Simulation summary

an O vacancy near the interface of SiO2 on the polar faces of 4H-SiC (0.4 Å into the amorphous SiO2 from interface 2, the C face, (000-1), of 4H-SiC against SiO2, total charge +1, reaction: among the atoms of Si-H-C, a step that breaks C-H and forms C-Si and O-H) was studied in HISS (remark: one path at one site in one model; a more direct path may be much lower; not checked against measurements), where its forward activation energy equals 1.98 eV.